Computed values

With r2SCAN+rVV10, we obtain for the removal of one surface atom as GeBr2(g) on Ge(111):H, one H on each top Ge atom, after substituting Br for 2.4 H per nm² (surface area of 1.25 nm² per cell) (remark: not checked against measurements; an upper bound) a lowest-energy removal cost among the sites examined, any ligands taken off the surface of 4.89 eV.